ordered Zr₀.₂₅Ti₀.₇₅O₂ (space group C222, No. 21), under biaxial strain of +1.6% in the (010) plane by PW91 → conduction-band effective mass 0.64 m0
4H-SiC (space group P63mc), +1.5% biaxial strain in the (0001) plane by SCAN → conduction-band effective mass 0.34 m0; vs expt.: unstrained SiC (4H, P63mc): electron mass = 0.36 m_e (300 K)